Computed values

| Formula | Space group | Theory | Formation energy [eV per atom] |
|---|---|---|---|
| Ti4InC3 | P63/mmc | r²SCAN | -0.91 |
| In₄Al₂O₉ | Cmcm, no. 63 | r²SCAN | -2.31 |